Calculated properties

| formula | symmetry | case | functional | result |
|---|---|---|---|---|
| ZrNiSi | Pnma | (101) surface, slab: large | r²SCAN | Ead of H using r²SCAN -1.00 eV |
| (132) Ti₉AlN₁₂ surface | C2/m | slab: large | r²SCAN | Ead of H using r²SCAN -0.62 eV; r²SCAN adsorption energy of OH -0.76 eV; r²SCAN adsorption energy difference ΔE_H − ΔE_OH 0.13 eV |
| ZrSi | I41/amd | slab: large | r²SCAN | Ead of H using r²SCAN -0.40 eV; Ead of N using r²SCAN -1.26 eV; difference in adsorption energies (H minus N) at the r²SCAN level 0.86 eV |
| (211) Ni₂B surface | I4/mcm | slab: large | r²SCAN | Ead of H using r²SCAN -0.68 eV; r²SCAN adsorption energy of CH₃ 0.24 eV; r²SCAN adsorption energy difference ΔE_H − ΔE_CH₃ -0.92 eV |